* amorphous InGaZnO4 of low density (4.75 g/cm³), Zn atom (bonded to 4 O; 3.42 Å from the defect) at an O vacancy (charge 0; the missing O was bonded to 2 In and 1 Ga; nearest metals In at 1.7 Å, Ga at 1.7 Å, In at 1.8 Å, Zn at 3.4 Å and In at 3.8 Å): HSE06 on r2SCAN geometries (remark: such values missed their lab check; a learned potential made the glass) quadrupole coupling C_Q of ⁶⁷Zn -28.3 MHz
* amorphous InGaZnO_x (In/Ga/Zn molar ratio 1/3/6), Zn atom (bonded to 5 O; 3.62 Å from the defect) at an O vacancy holding one H (charge +1; as H on metal; the missing O was bonded to 1 In, 1 Ga and 2 Zn; nearest metals Ga at 1.9 Å, Zn at 2.0 Å, Zn at 2.4 Å, In at 2.8 Å and Zn at 3.6 Å): LAK on r2SCAN geometries (remark: such values missed their lab check; a learned potential made the glass) quadrupole coupling C_Q of ⁶⁷Zn 17.4 MHz
* amorphous InGaZnO_x (In/Ga/Zn molar ratio 5/1/6), Zn atom (bonded to 5 O at 1.96 to 2.27 Å), defect-free, melt-quenched sample 1: r²SCAN (remark: such values missed their lab check; a learned potential made the glass; the sign means little, as η is near 1) quadrupole coupling C_Q of ⁶⁷Zn -23.8 MHz, field-gradient asymmetry η 0.97
* amorphous Ga-Zn-O with Ga:Zn = 1:5, Zn atom (bonded to 4 O; 3.48 Å from the defect) at interstitial H (charge +1; as a hydroxyl; nearest metals Zn at 2.4 Å, Zn at 2.4 Å, Zn at 2.6 Å, Zn at 2.8 Å and Zn at 2.8 Å): HSE06 on r2SCAN geometries (remark: such values missed their lab check; a learned potential made the glass; includes a lasting rearrangement of the glass) quadrupole coupling C_Q of ⁶⁷Zn 23.9 MHz
* amorphous InGaZnO_x (In/Ga/Zn molar ratio 1/1/4), Zn atom (bonded to 4 O; 3.73 Å from the defect) at an O vacancy holding one H (charge -1; as H on metal; the missing O was bonded to 4 Zn; nearest metals Zn at 1.5 Å, Zn at 1.7 Å, In at 2.1 Å, Zn at 2.7 Å and Zn at 3.3 Å): HSE06 on r2SCAN geometries (remark: such values missed their lab check; a learned potential made the glass; it may ionize in a larger cell; metals trap two of the electrons, and in HSE06 such forms are almost never as stable as charge +1) quadrupole coupling C_Q of ⁶⁷Zn -21.7 MHz
* amorphous In-Ga-Zn oxide (In:Ga:Zn = 5:1:3), Zn atom (bonded to 4 O; 3.87 Å from the defect) at an O vacancy holding two H (charge 0; as two H on metals; the missing O was bonded to 2 In and 1 Zn; nearest metals In at 2.1 Å, In at 2.1 Å, Zn at 2.2 Å, In at 3.2 Å and Zn at 3.2 Å): LAK on r2SCAN geometries (remark: such values missed their lab check; a learned potential made the glass) quadrupole coupling C_Q of ⁶⁷Zn -30.6 MHz
* amorphous In-Ga-Zn oxide (In:Ga:Zn = 1:4:1), Zn atom (bonded to 5 O; 3.93 Å from the defect) at an O vacancy (charge 0; the missing O was bonded to 3 Ga; nearest metals Ga at 1.6 Å, Ga at 1.7 Å, Ga at 2.4 Å, Ga at 2.8 Å and Ga at 3.2 Å): LAK on r2SCAN geometries (remark: such values missed their lab check; a learned potential made the glass) quadrupole coupling C_Q of ⁶⁷Zn -7.2 MHz
* amorphous In-Ga-Zn oxide (In:Ga:Zn = 1:1:2), Zn atom (bonded to 4 O at 1.93 to 2.11 Å) (the lower in coupling of 2 such), defect-free, quenched sample 4: r2SCAN with semicore states (remark: such values missed their lab check; a learned potential made the glass) quadrupole coupling C_Q of ⁶⁷Zn -26.6 MHz
* amorphous InGaZnO_x (In/Ga/Zn molar ratio 3/1/2), Zn atom (bonded to 4 O; 2.07 Å from the defect) at an O vacancy (charge 0; the missing O was bonded to 1 In, 2 Ga and 1 Zn; nearest metals In at 1.7 Å, Ga at 2.0 Å, Zn at 2.1 Å, Ga at 2.2 Å and In at 3.7 Å): LAK on r2SCAN geometries (remark: such values missed their lab check; a learned potential made the glass; it may ionize in a larger cell) quadrupole coupling C_Q of ⁶⁷Zn -26.4 MHz
* amorphous In-Zn-O with In:Zn = 1:3, Zn atom (bonded to 4 O; 3.11 Å from the defect) at interstitial H (charge -1; as a hydroxyl; nearest metals Zn at 2.0 Å, Zn at 2.2 Å, Zn at 2.6 Å, In at 2.6 Å and Zn at 2.7 Å): r²SCAN (remark: such values missed their lab check; a learned potential made the glass; it may ionize in a larger cell; metals trap two of the electrons, and in HSE06 such forms are almost never as stable as charge +1) quadrupole coupling C_Q of ⁶⁷Zn -11.6 MHz, field-gradient asymmetry η 0.71
* amorphous InGaZnO_x (In/Ga/Zn molar ratio 4/1/1), Zn atom (neighbours O at 1.90, 1.97 and 2.01 Å; H at 1.65 Å; nearest metal Ga at 2.89 Å; 1.65 Å from the defect) at interstitial H (charge -1; as H on metal; nearest metals Zn at 1.7 Å, Ga at 1.7 Å, Zn at 2.3 Å, Zn at 2.7 Å and Ga at 3.1 Å): LAK on r2SCAN geometries (remark: such values missed their lab check; a learned potential made the glass; usually not the lowest form at this charge) quadrupole coupling C_Q of ⁶⁷Zn -18.2 MHz, field-gradient asymmetry η 0.74
* amorphous In-Zn-O with In:Zn = 1:2, Zn atom (bonded to 4 O; 3.83 Å from the defect) at an O vacancy (charge 0; the missing O was bonded to 1 In and 3 Zn; nearest metals In at 1.3 Å, Zn at 1.7 Å, Zn at 2.4 Å, Zn at 2.6 Å and Zn at 3.5 Å): r²SCAN (remark: such values missed their lab check; a learned potential made the glass) quadrupole coupling C_Q of ⁶⁷Zn -15.1 MHz, field-gradient asymmetry η 0.34
* amorphous In-Zn oxide (In:Zn = 2:1), Zn atom (bonded to 4 O; 3.75 Å from the defect) at an O vacancy holding one H (charge +1; as H on metal; the missing O was bonded to 3 In and 1 Zn; nearest metals Zn at 2.2 Å, In at 2.2 Å, In at 2.3 Å, In at 2.3 Å and Zn at 3.4 Å): HSE06 on r2SCAN geometries (remark: such values missed their lab check; a learned potential made the glass) quadrupole coupling C_Q of ⁶⁷Zn 16.1 MHz
* amorphous Ga-Zn-O with Ga:Zn = 1:1, Zn atom (bonded to 4 O; 3.77 Å from the defect) at interstitial H (charge -1; as a hydroxyl; nearest metals Ga at 2.2 Å, Ga at 2.4 Å, Zn at 2.4 Å, Zn at 2.6 Å and Zn at 2.7 Å): r²SCAN (remark: such values missed their lab check; a learned potential made the glass; metals trap two of the electrons, and in HSE06 such forms are almost never as stable as charge +1; includes a lasting rearrangement of the glass) quadrupole coupling C_Q of ⁶⁷Zn 17.4 MHz, field-gradient asymmetry η 0.51
* amorphous InGaZnO_x (In/Ga/Zn molar ratio 4/2/3), Zn atom (bonded to 4 O; 3.10 Å from the defect) at an O vacancy holding one H (charge -1; as H on metal; the missing O was bonded to 1 In, 1 Ga and 2 Zn; nearest metals Zn at 1.6 Å, In at 2.0 Å, In at 2.2 Å, Zn at 2.3 Å and Ga at 3.0 Å): r²SCAN (remark: such values missed their lab check; a learned potential made the glass; it may ionize in a larger cell; metals trap two of the electrons, and in HSE06 such forms are almost never as stable as charge +1) quadrupole coupling C_Q of ⁶⁷Zn 15.5 MHz, field-gradient asymmetry η 0.07
* amorphous InGaZnO_x (In/Ga/Zn molar ratio 2/1/3), Zn atom (bonded to 3 O and 1 H; to 4 O without the defect; 1.74 Å from the defect) at an O vacancy holding two H (charge 0; as two H on metals; the missing O was bonded to 1 In, 1 Ga and 2 Zn; nearest metals Ga at 1.9 Å, Zn at 2.1 Å, Zn at 2.1 Å, In at 2.4 Å and Zn at 3.3 Å): LAK on r2SCAN geometries (remark: such values missed their lab check; a learned potential made the glass) quadrupole coupling C_Q of ⁶⁷Zn 21.2 MHz
* amorphous InGaZnO_x (In/Ga/Zn molar ratio 2/1/1), Zn atom (neighbours O at 1.86, 1.87 and 1.89 Å; nearest metal Zn at 3.18 Å; 2.5 Å from the defect) at interstitial H (charge +1; as a hydroxyl; nearest metals Zn at 2.5 Å, In at 2.6 Å, In at 2.7 Å, In at 2.9 Å and In at 3.2 Å): HSE06 on r2SCAN geometries (remark: such values missed their lab check; a learned potential made the glass) quadrupole coupling C_Q of ⁶⁷Zn 52.0 MHz, field-gradient asymmetry η 0.12